Simulation summary

PBEsol ΔSCF on r2SCAN+rVV10 geometries predicts that a surface Al atom (bonded to 3 N, and to O of the adsorbate; level with the adsorbate-free surface's top heavy atom; Al-N 1.83 to 1.94 Å, Al-adsorbate O 1.90 Å) beside intact adsorbed CoCp(CO)2 on pristine AlN (10-10) facet (coverage 1.08 per nm²) (remark: its lab check passed, but had no case like this; its calibration, in a metal, may not carry over) has a core-level Al 2p3/2 binding energy (from the vacuum level of the adsorbate-free surface, calibrated to one measured line) of 78.74 eV.

r2SCAN ΔSCF on r2SCAN+rVV10 geometries predicts that an Al atom (in AlCl2; bonded to 2 Cl, and to 2 Al of the surface) of the adsorbed product of the step AlCl3 → AlCl2* + Cl* on pristine aluminum (111) substrate (coverage 0.91 per nm²) (remark: its lab check passed, but had no case like this; the product may have lower forms) has a core-level Al 2p3/2 binding energy (from the Fermi level, calibrated to one measured line) of 73.42 eV, a core-level Al 2p3/2 binding-energy shift (relative to the substrate's own line) of 0.77 eV, an initial-state part of the Al 2p3/2 shift (relative to the substrate's own line) of 0.62 eV and a final-state (screening) part of the Al 2p3/2 shift (relative to the substrate's own line) of 0.15 eV.

HSE06 ΔSCF on r2SCAN+rVV10 geometries predicts that an Al atom (bonded to 2 C and Cl, and to N of the surface) of intact adsorbed AlMe2Cl on β-Si3N4 (10-10) facet functionalized with NH2 at 4.5/nm² and NH at 4.5/nm² (coverage 0.76 per nm²) (remark: its lab check passed, but had no case like this; its calibration, in a metal, may not carry over) has a core-level Al 2p3/2 binding energy (from the vacuum level of the adsorbate-free surface, calibrated to one measured line) of 77.56 eV.

r2SCAN ΔSCF on r2SCAN+rVV10 geometries predicts that an Al atom (bonded to 3 N, and to O of the surface) of intact adsorbed Al(NEt2)3 on α-cristobalite SiO2 (101) with silanol number αOH = 4.9 nm⁻² (single silanols) (coverage 0.61 per nm²) (remark: its lab check passed, but had no case like this; its calibration, in a metal, may not carry over; at best metastable, as a reacted form is lower) has a core-level Al 2p3/2 binding energy (from the vacuum level of the adsorbate-free surface, calibrated to one measured line) of 79.07 eV.

PBEsol ΔSCF on r2SCAN+rVV10 geometries gives an Al atom (bonded to C, and to 3 Cu of the surface) of intact adsorbed AlMe on pristine copper (111) substrate (coverage 1.14 per nm²) (remark: its lab check passed, but had no case like this; its calibration, in a metal, may not carry over) a core-level Al 2p3/2 binding energy (from the Fermi level, calibrated to one measured line) of 72.84 eV.

r2SCAN ΔSCF on r2SCAN+rVV10 geometries predicts that a surface Al atom (bonded to 3 O, and to Cl of the adsorbate; 0.4 Å above the adsorbate-free surface's top heavy atom; Al-O 1.71 to 1.81 Å, Al-adsorbate Cl 2.23 Å) beside intact adsorbed SnCl4 on bare alpha-Al2O3 (0001) (coverage 0.73 per nm²) (remark: its lab check passed, but had no case like this; partly dissociated, with a bond stretched by over 18%; its calibration, in a metal, may not carry over; at best metastable, as a reacted form is lower) has a core-level Al 2p3/2 binding energy (from the vacuum level of the adsorbate-free surface, calibrated to one measured line) of 78.84 eV.

r2SCAN ΔSCF on r2SCAN+rVV10 geometries predicts that an Al atom (in C4H10AlO; bonded to O and C, and to 2 N and Ga of the surface) of reacted AlMe2(OiPr) (split into C4H10AlO (on Ga and N) and CH3 (on Ga)) on pristine GaN (10-10) facet (coverage 1.01 per nm²) (remark: its lab check passed, but had no case like this; its calibration, in a metal, may not carry over; other products may be lower) has a core-level Al 2p3/2 binding energy (from the vacuum level of the adsorbate-free surface, calibrated to one measured line) of 78.92 eV.